At the r2SCAN+rVV10 level, AgZn2AlO4 (silver zinc aluminum oxide) (space group Pmn2_1) shows a mean atomic volume of 12.1 Å³ per atom. According to r2SCAN+rVV10, InAsTe3 (space group Pnma) has a mean atomic volume of 31.5 Å³ per atom.